Simulation summary

Calculations on P interstitial migration in scandium trialuminide in Pm-3m (at the highest saddle for diffusion in three dimensions, P next to 3 Al and 2 Sc) with r2SCAN yield a shortest P-Al distance of 2.16 Å, a shortest P-Sc distance of 2.41 Å, a distance of P from the nearest ideal Al site of 1.50 Å and a length of P's hop of 2.24 Å.